compound, symmetry, case, theory, remark, isotropic ⁶⁹Ga hyperfine coupling a [MHz], axial ⁶⁹Ga hyperfine coupling b (A∥ = a + 2b) [MHz]
wurtzite GaN, P63mc, "Na on Ga's site, charge 0, spin 1, about Cs symmetry, nucleus: Ga with 4 N at 1.93 to 1.94 Å, 1.94 Å from the atom with the most spin, mean of 2 alike, the lower in isotropic coupling's size of 2 such", DD-PBE0 on HSE06 geometries, the isotropic part lacks core polarization, -46.4, 0.59